compound & space group & case & theory & remark & result \\
\hline
cubic ordered Sr$_{0.75}$Ca$_{0.25}$O & Pm-3m, #221 & - & r²SCAN+D4 & - & mean high-frequency relative permittivity 3.529; directionally averaged long-wavelength refractive index 1.879; Δn (n$_e$ − n$_o$) 0.000 \\
Sr3Zn3BiAs2H3 & R3 & at 7.5 GPa & mBEEF & - & cell volume per atom 17.8 A^3/atom \\
monoclinic magnesium metastannate & P2$_1$/m, #11 & (001) in-plane biaxial strain of +1.5% & optB88-vdW & - & cell volume per atom 14.2 A^3/atom \\
AlGaTe3 & Cc & -1% biaxial strain in the (100) plane & r2SCAN & without LO-TO splitting & maximum zone-center phonon frequency (no LO-TO splitting) 341 cm⁻¹ \\